| Formula | Space group | Case | Functional | Result |
|---|---|---|---|---|
| Sr2HfSnO6 | P4/mmm | - | PBEsol | formation energy from the elements -2.90 eV per atom |
| ordered TaAs0.5P0.5 | Imm2 | +4.5% shear deformation between [010] and [100] | PET-OMat-S (machine-learned potential) | E_strain 19.21 meV atom⁻¹; shearing stress (τ) 8.070 GPa |
| FeMnCdPb | P4mm | - | PBEsol | a-axis length 3.404 angstrom; c-axis length 6.002 angstrom; theoretical density 10.28 g/cm³; ⟨dNN⟩ 2.808 angstrom; shortest Pb–X distance (X in the first shell) 2.839 angstrom; largest Pb–ligand distance in the first coordination shell 3.404 angstrom |
| Ba2SnTiO6 | Fm-3m | biaxial ε∥ = -2%, (001) plane | PBE0 | calculated minimum vertical band gap 5.232 eV |